Formula	Space group	Case	Method	Result
Ag₂RhSr₄	-	film, in (110) orientation,, slab thickness of about 13 Å, indexed in the ordered cell, Sr atoms nearest the surface replaced with Ca	DFT (PBEsol)	mean nearest-neighbor separation 2.846 Å; thickness d from the bottommost to the topmost atom 11.55 Å; first-neighbor distance from a substitutional site to the film's host atoms 2.620 Å
Na2UO4	Pbam	(100) surface, 5.7 Å film	hybrid DFT (HSE06)	mean nearest-neighbor separation 2.089 Å; slab thickness d between the centres of the outermost atoms 4.829 Å; shortest nearest-neighbor distance 1.861 Å
TaVWSi6	Fmm2	(010) surface, 15.8 Å film	DFT (r2SCAN)	mean nearest-neighbor separation 2.527 Å; slab thickness d between the centres of the outermost atoms 14.21 Å; shortest nearest-neighbor distance 2.444 Å
rhombohedral As₂In₅N₂Sb	#160	(112̄0) face, 4.0-Å-thick slab	DFT (r2SCAN)	mean nearest-neighbor separation 2.303 Å; slab thickness d between the centres of the outermost atoms 3.568 Å; shortest nearest-neighbor distance 2.075 Å
hexagonal AgAl₃Ta₂	#194	(101̄0) face, 4.5-Å-thick slab	DFT (r2SCAN)	mean nearest-neighbor separation 2.593 Å; slab thickness d between the centres of the outermost atoms 3.378 Å; shortest nearest-neighbor distance 2.461 Å
rhombohedral Te₈VZr₃	#166	two-dimensional crystal, 1-layer-thick film	r2SCAN+D3(BJ)	mean nearest-neighbor separation 2.834 Å; thickness d from the bottommost to the topmost atom 3.645 Å; cell parameter a 7.805 Å
BiIn₂Sr	-	film, in (100) orientation,, slab thickness of about 10 Å, indexed in the ordered cell, In atoms nearest the surface replaced with Al	DFT (PBEsol)	mean nearest-neighbor separation 2.945 Å; thickness d from the bottommost to the topmost atom 7.906 Å; first-neighbor distance from a substitutional site to the film's host atoms 2.783 Å
rock-salt SnTe	#225	(112̄0) face, 8.9-Å-thick slab	DFT (PBEsol)	mean nearest-neighbor separation 2.956 Å; slab thickness d between the centres of the outermost atoms 6.800 Å; shortest nearest-neighbor distance 2.955 Å
tetragonal MoRu₂Si	#123	(110) face, 4.0-Å-thick slab	DFT (r2SCAN)	mean nearest-neighbor separation 2.494 Å; slab thickness d between the centres of the outermost atoms 2.203 Å; shortest nearest-neighbor distance 2.479 Å
monoclinic In₆S₂Se₃Te	#8	two-dimensional crystal, 1-layer-thick film	r2SCAN+D3(BJ)	mean nearest-neighbor separation 2.602 Å; thickness d from the bottommost to the topmost atom 5.659 Å; cell parameter a 4.024 Å; length of lattice vector b 20.78 Å
monoclinic MoSeTe₃V	#12	two-dimensional crystal, layer count 3	rVV10	mean nearest-neighbor separation 2.621 Å; thickness d from the bottommost to the topmost atom 17.44 Å; mean spacing of neighbouring layers 6.883 Å
monoclinic In₂S₃	#8	two-dimensional crystal, layer count 2	HSE06+D3	mean nearest-neighbor separation 2.493 Å; thickness d from the bottommost to the topmost atom 15.25 Å; mean spacing of neighbouring layers 9.203 Å
orthorhombic Ni₂Si₂Y₃	#71	(100) face, 10.0-Å-thick slab	DFT (r2SCAN)	mean nearest-neighbor separation 2.527 Å; slab thickness d between the centres of the outermost atoms 8.011 Å; shortest nearest-neighbor distance 2.233 Å
Au2In3	P63/mmc	(0001) surface, 13.2 Å film	DFT (r2SCAN)	mean nearest-neighbor separation 2.788 Å; slab thickness d between the centres of the outermost atoms 11.25 Å; shortest nearest-neighbor distance 2.741 Å
monoclinic ordered Mg₀.₄Cd₀.₆Te	#5	(100) face, 15.3-Å-thick slab	DFT (r2SCAN)	mean nearest-neighbor separation 2.741 Å; slab thickness d between the centres of the outermost atoms 15.04 Å; shortest nearest-neighbor distance 2.609 Å
MnAu8Cu2	C2/m	(110) surface, 7.7 Å film	DFT (PBEsol)	mean nearest-neighbor separation 2.650 Å; slab thickness d between the centres of the outermost atoms 7.071 Å; shortest nearest-neighbor distance 2.618 Å
tetragonal Co₂Fe₂Pd	#139	(110) face, 7.9-Å-thick slab	DFT (PBEsol)	mean nearest-neighbor separation 2.365 Å; slab thickness d between the centres of the outermost atoms 5.934 Å; shortest nearest-neighbor distance 2.282 Å
Zr8Si	I4/mmm	(001) surface, 4.2 Å film	DFT (r2SCAN)	mean nearest-neighbor separation 2.853 Å; slab thickness d between the centres of the outermost atoms 2.096 Å; shortest nearest-neighbor distance 2.762 Å
HfMgZn	-	film, in (100) orientation,, approx. thickness 8 Å, Ca instead of the outermost Mg	DFT (PBEsol)	mean nearest-neighbor separation 2.849 Å; thickness d from the bottommost to the topmost atom 7.539 Å; first-neighbor distance from a substitutional site to the film's host atoms 2.969 Å
orthorhombic AuSn	#62	(010) face, 10.7-Å-thick slab	DFT (PBEsol)	mean nearest-neighbor separation 2.772 Å; slab thickness d between the centres of the outermost atoms 8.742 Å; shortest nearest-neighbor distance 2.761 Å
tetragonal Sb₂SrZn	#139	(100) face, 8.7-Å-thick slab	DFT (r2SCAN)	mean nearest-neighbor separation 2.889 Å; slab thickness d between the centres of the outermost atoms 7.624 Å; shortest nearest-neighbor distance 2.584 Å
tetragonal Al₃Co	#136	(100) face, 6.2-Å-thick slab	DFT (r2SCAN)	mean nearest-neighbor separation 2.350 Å; slab thickness d between the centres of the outermost atoms 4.598 Å; shortest nearest-neighbor distance 2.293 Å
trigonal CuPdSn₂	#164	(112̄0) face, 6.1-Å-thick slab	DFT (r2SCAN)	mean nearest-neighbor separation 2.624 Å; slab thickness d between the centres of the outermost atoms 3.892 Å; shortest nearest-neighbor distance 2.604 Å
Nb₂Ta	-	film, in (001) orientation,, approx. thickness 10 Å, Ni instead of the outermost Nb	DFT (PBEsol)	mean nearest-neighbor separation 2.643 Å; thickness d from the bottommost to the topmost atom 7.153 Å; first-neighbor distance from a substitutional site to the film's host atoms 2.571 Å
rhombohedral Au₆SiSr	#166	(101̄0) face, 7.7-Å-thick slab	DFT (r2SCAN)	mean nearest-neighbor separation 2.568 Å; slab thickness d between the centres of the outermost atoms 6.363 Å; shortest nearest-neighbor distance 2.383 Å
FeNi4	-	(100) film, about 7 Å thick ({211} on the underlying cubic axes), with Co for the outermost Ni	DFT (PBEsol)	mean nearest-neighbor separation 2.388 Å; thickness d from the bottommost to the topmost atom 6.167 Å; first-neighbor distance from a substitutional site to the film's host atoms 2.359 Å
full-Heusler AuBa₂Sb	-	(110) face, 14.3-Å-thick slab	hybrid DFT (HSE06)	mean nearest-neighbor separation 3.479 Å; slab thickness d between the centres of the outermost atoms 11.66 Å; shortest nearest-neighbor distance 3.419 Å
UPt3	P63/mmc	(0001) surface, 7.4 Å film	DFT (PBEsol)	mean nearest-neighbor separation 2.818 Å; slab thickness d between the centres of the outermost atoms 4.869 Å; shortest nearest-neighbor distance 2.804 Å
monoclinic AuCoHf₂	#11	(001) face, 12.2-Å-thick slab	DFT (r2SCAN)	mean nearest-neighbor separation 2.612 Å; slab thickness d between the centres of the outermost atoms 10.95 Å; shortest nearest-neighbor distance 2.509 Å
CaNNiP	-	film, in (100) orientation,, slab thickness of about 7 Å, indexed in the ordered cell, Ca atoms nearest the surface replaced with Ba	DFT (PBEsol)	mean nearest-neighbor separation 1.961 Å; thickness d from the bottommost to the topmost atom 5.945 Å; first-neighbor distance from a substitutional site to the film's host atoms 2.518 Å
rhombohedral Cl₆CsI	#166	(112̄0) face, 15.0-Å-thick slab	hybrid DFT (HSE06)	mean nearest-neighbor separation 2.616 Å; slab thickness d between the centres of the outermost atoms 13.85 Å; shortest nearest-neighbor distance 2.445 Å
tetragonal InPt₂Sc₂	#127	(101) face, 12.1-Å-thick slab	DFT (r2SCAN)	mean nearest-neighbor separation 2.696 Å; slab thickness d between the centres of the outermost atoms 11.38 Å; shortest nearest-neighbor distance 2.548 Å